Calculated properties

amorphous GaZnO_x (Ga/Zn = 1/1), random atom, non-defective
functional: HSE06 ΔSCF on r2SCAN geometries
remark: not checked against measurements; a learned potential made the glass
Zn 2p core-level binding energy shift relative to the Zn average in the defect-free film (minimum over 4 sites): -0.53 eV
Zn 2p binding energy minus its mean over Zn atoms in the defect-free film, highest of 4 sites: 0.33 eV
1-standard-deviation spread of the Zn 2p XPS chemical shift over 4 sites: 0.38 eV

sapphire (Al2O3), v(O)–Ge(Al), most stable configuration of each charge state
functional: r²SCAN
remark: not checked against measurements
Ω_rel at q = 0: 5.4 Å³